Calculated properties

HSE predicts that CsKCl2 (P4/mmm) (remark: doubtful: it includes the strain energy of another functional's geometry) has a mixing energy relative to KCl and CsCl in the Fm-3m structure of 40.69 meV atom⁻¹.